DFT results

bilayer of α-In2Se3 (fourfold side down) on α-In2Se3 (fourfold side up) in AcBbA AbBcA stacking, sites lettered from the bottom, anions in capitals by r²SCAN+rVV10 (remark: not checked against measurements; a layer's own planes slip at some shifts, so it may keep its form only by symmetry) → energy relative to AcBbA BcCaB stacking 90.70 meV per unit cell, interlayer spacing between the facing atomic planes 3.911 Å